Calculated properties

DFT (PBEsol) predicts that the (10-10) α-Ta2C surface [P-3m1] (thickness t = 8.1 Å) (remark: doubtful: it includes the strain energy of another functional's geometry) has a surface energy of 4.08 J m-2.

DFT-LDA predicts that the (010) Ni2GeSi surface [P2_1/m] (thickness t = 5.1 Å) (remark: doubtful: it includes the strain energy of another functional's geometry) has a surface energy of 2.13 J m-2.

DFT (PBE) gives the (11-20) surface of BaCd2Sb2 [P-3m1] (9.7 Å film) a surface energy of 0.38 J m-2.

DFT (PBEsol) predicts that the (100) C54 TiGe2 surface (thickness t = 6.2 Å) has a surface energy of 1.83 J m-2.

rigid-ion Morse (force field) predicts that the (100) TiSiO4 surface [Pmn2_1] (thickness t = 4.2 Å) has a surface energy of 2.35 J m-2.

DFT (PBE) gives the (001) Pd surface (thickness t = 7.8 Å) a surface energy of 1.52 J m-2. In the lab, Pd (fcc, Fm-3m) shows a mean surface energy of 2.1 J/m².

DFT (PBEsol) gives the (001) surface of C49 TiSi2 [Cmcm] (7.1 Å film) a surface energy of 1.88 J m-2.

SevenNet-0 (machine-learned potential) gives the (001) α-cristobalite GeO2 surface [P4_12_12] (thickness t = 7.2 Å) a surface energy of 1.35 J m-2.

r2SCAN meta-GGA predicts that the (110) chalcopyrite CuGaSe2 surface (thickness t = 13.8 Å) (remark: doubtful: it includes the strain energy of another functional's geometry) has a surface energy of 0.43 J m-2.

r2SCAN meta-GGA predicts that the (110) Al2Pd3 surface [I4/mmm] (thickness t = 8.7 Å) (remark: doubtful: it includes the strain energy of another functional's geometry) has a surface energy of 1.42 J m-2.

WC predicts that the (110) rocksalt YBi surface [Fm-3m] (thickness t = 8.8 Å) (remark: doubtful: it includes the strain energy of another functional's geometry) has a surface energy of 1.03 J m-2.

DFT-LDA predicts that the (001) MnP-type PtGe surface (thickness t = 12.2 Å) (remark: doubtful: it includes the strain energy of another functional's geometry) has a surface energy of 1.49 J m-2.

PET-MAD-S 1.6 (machine-learned potential) predicts that the (010) Ga2AsN surface [Cm] (thickness t = 10.7 Å) has a surface energy of 0.62 J m-2.

PET-OMat-S (machine-learned potential) predicts that the (111) Ni surface (thickness t = 8.0 Å) has a surface energy of 2.05 J m-2. In the lab, Ni (Fm-3m) shows a mean surface energy of 2.28 J/m² (crystal-vapor).

SevenNet-0 (machine-learned potential) predicts that the (010) InGa2Sb3 surface [Cm] (thickness t = 6.7 Å) has a surface energy of 0.35 J m-2.

DFT (PBEsol) gives the (100) surface of ZrGeO4 [Cmmm] (13.1 Å film) a surface energy of 0.89 J m-2.

DFT (PBEsol) gives the (100) SnPb3Se2Te2 surface [C2/m] (thickness t = 21.6 Å) a surface energy of 0.39 J m-2.

DFT (PBEsol) gives the (0001) rhombohedral In2O3 surface (thickness t = 4.9 Å) a surface energy of 1.25 J m-2.

revPBE predicts that the (110) NiSi2 surface [Fm-3m] (thickness t = 17.3 Å) (remark: doubtful: it includes the strain energy of another functional's geometry) has a surface energy of 1.04 J m-2.

PBEsol+D3(BJ) gives the (11-20) Zn2SSe surface [P3m1] (thickness t = 4.0 Å) (remark: doubtful: it includes the strain energy of another functional's geometry) a surface energy of 0.64 J m-2.

EAM (force field) predicts that the (0001) surface of Au2Ag [P-3m1] (21.1 Å film) has a surface energy of 1.12 J m-2.

optB86b-vdW predicts that the (110) CsCl-type PdIn surface (thickness t = 13.8 Å) (remark: doubtful: it includes the strain energy of another functional's geometry) has a surface energy of 0.98 J m-2.

r2SCAN meta-GGA predicts that the (001) B27 TiSi surface (thickness t = 14.9 Å) (remark: doubtful: it includes the strain energy of another functional's geometry) has a surface energy of 2.58 J m-2.

PET-OMat-S (machine-learned potential) predicts that the (110) ZrMoSi surface [Fmmm] (thickness t = 8.8 Å) has a surface energy of 2.07 J m-2.